* Si, Zn_Si–Cuᵢ, charge 0, spin 1/2, about Cs symmetry, nucleus: Si with 4 Si at 2.36 to 2.37 Å, 2.36 Å from the atom with the most spin, mean of 2 alike: r2SCAN on HSE06 geometries (remark: the isotropic part lacks core polarization) isotropic ²⁹Si hyperfine coupling a -7.95 MHz, axial ²⁹Si hyperfine coupling b (A∥ = a + 2b) -3.66 MHz
* reaction ring-C6* → chain-C6* on Si-terminated tetragonal MoSi2(112), chain-C6: a chain of bare carbon atoms, ring-C6: a ring of bare carbon atoms: optB88-vdW//rev-vdW-DF2 (remark: the same calculation in rev-vdW-DF2 missed its lab check; a pose that displaces a surface atom is lower; the surface itself rearranges) activation barrier from the adsorbed reactant 0.83 eV
* bare α-Al2O3(0001), C atom (in C2H6N; bonded to 3 H and N; one of 2 alike) of reacted SiMe2(NMe2)2 (split into C4H12NSi (on Al and O) and C2H6N (on Al)), coverage 0.73 per nm²: HSE06 ΔSCF on r2SCAN+rVV10 geometries (remark: its lab check passed, but had no case like this; other products may be lower) core-level C 1s binding energy (from the vacuum level of the adsorbate-free surface, calibrated to one measured line) 289.88 eV
* bis(bis(trimethylsilyl)amido)germanium adsorbed on α-cristobalite SiO2(101) with 4.9 single silanols per nm², molecular adsorption, coverage 0.61 nm⁻²: rev-vdW-DF2//r2SCAN+rVV10 (remark: the same calculation in r2SCAN+rVV10 missed its lab check) adsorption energy (negative if bound) -0.77 eV
* near-interface dangling-bond defect on a Si atom bonded to three C atoms, in SiO₂ on the polar (0001)/(000-1) surfaces of 4H-SiC, 0.8 Å into the 4H-SiC from interface 1, the Si face, (0001), of 4H-SiC against SiO2, total charge 0, reaction: Si-H → bare Si + H in a nearby bond: RPBE (remark: one path at one site in one model; the bonds that change differ from those named; the reactants have a lower arrangement; the same calculation in HSE06 missed its lab check) reaction energy (final less initial state) 1.96 eV
* TiAl (#123), randomly distributed Ti vacancies, 2.9 defects per 100 lattice sites, i.e. 6% of the Ti sublattice: PBEsol density of states at the Fermi level 0.92 states/(eV atom)
* H-covered GaN(000-1), reaction Ga(CH3)3(g) + H* → Ga(CH3)2* + CH4(g) (exchange with a surface group; the molecule's C atom bonds to the surface group's H atom, and the rest of the molecule stays on the surface) at a surface N atom, H on three top atoms in four, 1.05 nm² cell: rev-vdW-DF2//r2SCAN+rVV10 (remark: not checked against measurements) activation barrier (from the adsorbed state) 1.34 eV, transition-state energy (relative to the separated reactants) -0.18 eV, reverse barrier (from the adsorbed products) 0.87 eV
* free-standing Hf₀.₅Zr₀.₅O₂ slab (parent phase: polar orthorhombic Pca21, orientation: (111), cation layers: 8), polar axis c, Hf and Zr in alternate planes, in-plane lattice relaxed, with areas as cut, bare: PBEsol on r2SCAN+rVV10 geometries (remark: not checked against measurements; includes the effect of the field from its faces' net charge) excess energy per surface area (mean of both faces, relative to the crystal) 1.422 J/m², energy relative to the bulk monoclinic (P21/c) phase 306.9 meV per cation
* ZrO₂ in the tetragonal P42/nmc phase with 3.12% indium and 3.12% niobium substitution on the cation sublattice, stress-free, Zr₃₀InNbO₆₄ SQS supercell, one configuration: r2SCAN+rVV10 (remark: not checked against measurements) Hill bulk modulus 192 GPa, Hill shear modulus 71 GPa
* amorphous InGaZnO_x (In/Ga/Zn molar ratio 10/1/1), Ga atom (bonded to 4 O; 3.90 Å from the defect) at interstitial H (charge +1; as a hydroxyl; nearest metals In at 2.5 Å, In at 2.6 Å, Zn at 2.8 Å, In at 3.1 Å and Ga at 3.3 Å): HSE06 on r2SCAN geometries (remark: such values missed their lab check; a learned potential made the glass) quadrupole coupling C_Q of ⁷¹Ga -20.0 MHz
* gas-phase reaction Ga(SMe)3 → Ga(SMe)2 + SMe: a collision-limit estimate on PBE0-D3(BJ) (remark: not checked against measurements) log10 of an upper bound on the high-pressure rate constant in s⁻¹ (200 °C) -15.5, log10 of an upper bound on the high-pressure rate constant in s⁻¹ (300 °C) -9.4, log10 of an upper bound on the high-pressure rate constant in s⁻¹ (400 °C) -5.1
* amorphous In-Ga-Zn oxide (In:Ga:Zn = 2:1:3), O atom (neighbours Zn at 1.95 Å (which has 4 O), Zn at 2.02 Å (4 O), In at 2.14 Å (5 O), In at 2.35 Å (5 O)), defect-free, quenched sample 2: r2SCAN ΔSCF (remark: not checked against measurements; a learned potential made the glass) core-level O 1s binding-energy shift (relative to its element's mean in the defect-free film) 0.34 eV
* Ni-site S at the (011) twin boundary in NiSi (MnP structure type), X_Ni substitutional at the GB, distance to GB plane 2.8 Å, one X atom per 0.66 nm²: r2SCAN (remark: not checked against measurements) segregation energy from a substitutional site in bulk NiSi (negative if bound) -0.27 eV
* gaseous GeCl3(dmp), name: trichloro(3-dimethylaminopropyl)germane: ωB97M-V//ωB97X-D3(BJ) (remark: not checked against measurements) vertical ionization energy 8.95 eV, adiabatic ionization energy 7.85 eV, adiabatic electron affinity 1.27 eV, anion vertical detachment energy 2.93 eV
* amorphous In-Ga-Zn oxide (In:Ga:Zn = 5:1:6), In atom (neighbours O at 2.12, 2.15, 2.17, 2.17, 2.32 and 2.32 Å; nearest metal In at 2.95 Å), defect-free, quenched sample 3: r2SCAN (remark: not checked against measurements; a learned potential made the glass) initial-state In 1s binding-energy shift (relative to its element's mean in the defect-free film) 0.06 eV
* gaseous SiH3Me, name: methylsilane: ωB97M-V//ωB97X-D3(BJ) (remark: not checked against measurements) vertical ionization energy 11.69 eV, adiabatic ionization energy 10.42 eV